Calculated properties

PFO* → PF* + O* on Ru(0001) by harmonic transition-state theory on RPBE//rev-vdW-DF2 => log10 of the rate constant of the forward reaction in s⁻¹ at 200 °C 1.7, log10 of the rate constant of the forward reaction in s⁻¹ at 300 °C 3.7, log10 of the rate constant of the forward reaction in s⁻¹ at 400 °C 5.1, log10 of the backward rate constant in site⁻¹ s⁻¹ at 300 °C and unit coverages -0.7
the reaction Ni(Cp)* + H* → Ni* + CpH* on Al/Ni-terminated NiAl(110) by harmonic transition-state theory on optB88-vdW//rev-vdW-DF2 (remark: the same calculation in rev-vdW-DF2 missed its lab check on barriers; the saddle is only one stage's, and another may be higher; DFT didn't follow the whole path) => base-10 logarithm of the per-site forward rate constant in s⁻¹ at 200 °C and unit coverages -15.4, base-10 logarithm of the per-site forward rate constant in s⁻¹ at 300 °C and unit coverages -10.6, base-10 logarithm of the per-site forward rate constant in s⁻¹ at 400 °C and unit coverages -7.2, log10 of the backward rate constant in site⁻¹ s⁻¹ at 300 °C and unit coverages 5.8
the reaction Al(CH3)2* + MoO2Cl2* → Al(CH3)2Cl* + MoO2Cl* on Mo(321) by harmonic transition-state theory on RPBE//rev-vdW-DF2 (remark: the barrier may be too low, as DFT didn't follow the whole path; a much lower path may exist) => base-10 logarithm of the per-site forward rate constant in s⁻¹ at 200 °C and unit coverages -5.8, base-10 logarithm of the per-site forward rate constant in s⁻¹ at 300 °C and unit coverages -2.5, base-10 logarithm of the per-site forward rate constant in s⁻¹ at 400 °C and unit coverages -0.2, log10 of the backward rate constant in site⁻¹ s⁻¹ at 300 °C and unit coverages 0.4
dissociation step HCl(a) → Cl(a) + H(a) on the C49-TiSi<sub>2</sub>(021) slab terminated by Si (bulk cell a < c < b) by harmonic transition-state theory on r2SCAN+rVV10//rev-vdW-DF2 (remark: the same calculation in rev-vdW-DF2 missed its lab check on barriers) => log10 of the rate constant of the forward reaction in s⁻¹ at 200 °C 11.7, log10 of the rate constant of the forward reaction in s⁻¹ at 300 °C 11.7, log10 of the rate constant of the forward reaction in s⁻¹ at 400 °C 11.7, log10 of the backward rate constant in site⁻¹ s⁻¹ at 300 °C and unit coverages -3.1, log10 of the reaction probability per gas-surface collision at 300 °C -0.6
Al(N(CH<sub>3</sub>)<sub>2</sub>)2(Me-amd)(ad) → Al(N(CH<sub>3</sub>)<sub>2</sub>)(Me-amd)(ad) + N(CH<sub>3</sub>)<sub>2</sub>(ad) (Al<sub>3</sub>Sc(111) slab, Al/Sc termination), Me-amd: N,N'-dimethylacetamidinate by harmonic transition-state theory on RPBE//rev-vdW-DF2 (remark: the barrier may be too low, as DFT didn't follow the whole path) => log10 of the rate constant of the forward reaction in s⁻¹ at 200 °C 7.7, log10 of the rate constant of the forward reaction in s⁻¹ at 300 °C 8.5, log10 of the rate constant of the forward reaction in s⁻¹ at 400 °C 9.2, log10 of the backward rate constant in site⁻¹ s⁻¹ at 300 °C and unit coverages 2.3, log10 of the reaction probability per gas-surface collision at 300 °C -13.9
dissociation of adsorbed OH into adsorbed H and O on Si-terminated Mo<sub>5</sub>Si<sub>3</sub>(110) by harmonic transition-state theory on RPBE//rev-vdW-DF2 => log10 of the rate constant of the forward reaction in s⁻¹ at 200 °C 2.9, log10 of the rate constant of the forward reaction in s⁻¹ at 300 °C 4.6, log10 of the rate constant of the forward reaction in s⁻¹ at 400 °C 5.9, log10 of the backward rate constant in site⁻¹ s⁻¹ at 300 °C and unit coverages -1.1
Ti(CH<sub>3</sub>)Cl<sub>3</sub>* + H* → TiCl<sub>3</sub>* + CH<sub>4</sub>* over the Al-terminated γ-TiAl (110) surface by harmonic transition-state theory on rev-vdW-DF2 (remark: this method missed its lab check on barriers; a much lower path may exist) => base-10 logarithm of the per-site forward rate constant in s⁻¹ at 200 °C and unit coverages -2.0, base-10 logarithm of the per-site forward rate constant in s⁻¹ at 300 °C and unit coverages 0.7, base-10 logarithm of the per-site forward rate constant in s⁻¹ at 400 °C and unit coverages 2.6, log10 of the backward rate constant in site⁻¹ s⁻¹ at 300 °C and unit coverages 0.3
CH<sub>2</sub>C(O)CHC(CH<sub>2</sub>)O* → CH<sub>2</sub>C(O)CHC(CH)O* + H* on Rh(211) by harmonic transition-state theory on RPBE//rev-vdW-DF2 => log10 of the rate constant of the forward reaction in s⁻¹ at 200 °C 6.0, log10 of the rate constant of the forward reaction in s⁻¹ at 300 °C 7.3, log10 of the rate constant of the forward reaction in s⁻¹ at 400 °C 8.1, log10 of the backward rate constant in site⁻¹ s⁻¹ at 300 °C and unit coverages 7.2